Formula; Case; Functional; Remark; Reaction energy (from the free gas and the empty glass, negative if favourable) [eV]
amorphous SiBCN containing 8 atomic percent hydrogen (modeled as Si₂₈B₂₄N₅₄C₈H₁₀); reaction B-C + HF → B-F + H-C of one molecule with one B-C bond, for cleavage of one typical 1.61 Å bond between the attacked B center with 2 N and 1 C ligands and a leaving C shared by 1 B and 3 Si at 102, 110 and 132 degrees to that bond; PBE0-D3(BJ) on r2SCAN+rVV10 geometries; "the same calculation in r2SCAN+rVV10 missed its lab check on reaction energies; the glass is a bond-switching model; this glass's gap and easiest reactions may be those of defects"; -0.98